Computed values

compound	symmetry	method	result
TlPb2Cl5	P2_1/c	r²SCAN+rVV10	me* along a 0.53 m0; electron effective mass along the c axis 0.81 m0; electron effective mass along the b axis 2.1 m0
KTi2V3O12	R-3c	r2SCAN	me* (∥ ab) 1.7 m0; electron effective mass along the c axis 1.3 m0
Rb2CrI2Cl2	Cmce	r²SCAN+U+rVV10	electron effective mass along the c axis 2.2 m0; me* along a 3.5 m0; electron effective mass along the b axis 4.0 m0
K2TlScF6	R-3	r2SCAN	me* (∥ ab) 1.2 m0; electron effective mass along the c axis 2.2 m0